Simulation summary

HSE predicts that an yttrium substitutional on boron in h-BN has a full width at half maximum of the emission band at room temperature for electron capture at charge +1 of 0.67 eV.

DD-RSH-CAM gives a copper substitutional on cadmium in cubic CdTe (remark: this method missed its lab check on levels) a full width at half maximum of the emission band at room temperature for electron capture at charge 0 of 0.25 eV.